compound; system; theory; remark; result
RuO(OH)(ads) → RuO(ads) + OH(ads) on Ru(10-11); -; harmonic transition-state theory on rev-vdW-DF2; this method missed its lab check on barriers; "log10 of the forward rate coefficient in s⁻¹ at 200 °C 6.2; log10 of the forward rate coefficient in s⁻¹ at 300 °C 7.4; log10 of the forward rate coefficient in s⁻¹ at 400 °C 8.3; log10 kb (s⁻¹ per site, unit coverages) at 300 °C 8.3"
reaction Ir(MeCp)(chd)* + O* → Ir(chd)* + cyclo[C(CH3)(O)CHCHCHCH]* on Ir(211); chd: 1,3-cyclohexadiene; harmonic transition-state theory on rev-vdW-DF2; "this method missed its lab check on barriers; the saddle is only one stage's, and another may be higher; a much lower path may exist; DFT didn't follow the whole path"; "log10 of the forward reaction rate per site in s⁻¹ at unit coverages and 200 °C -28.1; log10 of the forward reaction rate per site in s⁻¹ at unit coverages and 300 °C -20.8; log10 of the forward reaction rate per site in s⁻¹ at unit coverages and 400 °C -15.6; log10 kb (s⁻¹ per site, unit coverages) at 300 °C -24.1"
the reaction MoOCl4* → MoCl4* + O* on Si-terminated tetragonal MoSi2(112) precovered with 12.1 O per nm²; 1.24 nm² cell; harmonic transition-state theory on RPBE//rev-vdW-DF2; "the surface itself rearranges; an adsorbed state may be short-lived; it may split as it lands; the layer has a lower arrangement that the search missed; the barrier may be too high, as the path starts above the reactants' lowest state; may include a further rebuilding of the surface; may be too fast, as any rise to the separated fragments isn't counted"; "log10 of the forward rate coefficient in s⁻¹ at 200 °C -10.1; log10 of the forward rate coefficient in s⁻¹ at 300 °C -5.9; log10 of the forward rate coefficient in s⁻¹ at 400 °C -2.9"
reaction Ru(acac)3* → Ru(acac)2* + acac* on Al-terminated RuAl(100); acac: acetylacetonate; harmonic transition-state theory on r²SCAN+rVV10//rev-vdW-DF2; "the same calculation in rev-vdW-DF2 missed its lab check on barriers; the path may rise further; only an estimate, as no saddle converged"; "log10 of the forward rate coefficient in s⁻¹ at 200 °C 8.4; log10 of the forward rate coefficient in s⁻¹ at 300 °C 9.3; log10 of the forward rate coefficient in s⁻¹ at 400 °C 9.9; log10 kb (s⁻¹ per site, unit coverages) at 300 °C -26.0; log10 γ at 300 °C, γ = reaction probability per gas-surface collision 0.0"